Computed values

LiSiBO$_4$ (space group I-4, #82) by hybrid DFT (HSE06) -> computed smallest direct band-gap energy E$_g$,dir 9.00 eV, crystallographic density D$_x$ 2.77 g cm⁻³
BaRaSe$_2$ (space group R-3m, #166) by r2SCANh -> volume 38.3 Å³/atom
TiCs$_2$O$_3$ (space group Cmcm, #63) by DFT (r2SCAN) -> volume 23.4 Å³/atom
Ba2Be2O(BO3)2 (space group P312) by DFT (r2SCAN) -> G 25.4 GPa, modulus of elasticity in tension 71 GPa
PtPdBr$_4$ (space group R-3, #148) by r2SCAN+rVV10 -> volume 30.1 Å³/atom
S$_2$F$_9$As (space group P1, #1) by r2SCAN+D4 -> volume 14.5 Å³/atom
LiNi2Zn5 (space group P4/mmm) by DFT (r2SCAN) -> formation energy -0.18 eV per atom
Cs2NaSb (space group F-43m) by DFT (r2SCAN) -> computed energy band gap 1.23 eV
Co$_3$ZnO$_4$ (space group Pmn2$_1$, #31) by DFT (r2SCAN) -> magnetic moment 0.00 μB per atom
WSrBa$_2$O$_6$ (space group P2$_1$/c, #14) by DFT (r2SCAN) -> crystallographic density D$_x$ 6.73 g cm⁻³, formation energy ΔE$_{cp}$ relative to the most competing phases -37 meV per atom, E$_{coh}$ 6.08 eV per atom
U$_6$Si$_5$ (space group C2/m, #12) by DFT (r2SCAN) -> maximum atomic magnetic moment μ$_{max}$ 0.68 μ_B, magnetisation μ$_{0M}$ 0.00 T, magnitude of the spin polarization at the Fermi level 0.0 %, energy by which FM order is favored over the best competing order -8.5 meV per magnetic atom
AlYN$_2$ (space group P4/nmm, #129) by hybrid DFT (HSE06) -> computed smallest direct band-gap energy E$_g$,dir 1.51 eV, crystallographic density D$_x$ 5.04 g cm⁻³
Pb$_3$Pd$_6$Li$_5$ (space group Cm, #8) by DFT (r2SCAN) -> formation energy -0.35 eV per atom
BiTlCs$_2$Cl$_6$ (space group Fm-3m, #225) by hybrid DFT (HSE06) -> computed smallest direct band-gap energy E$_g$,dir 2.68 eV
alpha-AlNa$_3$H$_6$ by DFT (r2SCAN) -> G 22 GPa, modulus of elasticity in tension 54 GPa
Cr$_3$C (space group Pnma, #62) by DFT (r2SCAN) -> magnetic moment 0.01 μB per atom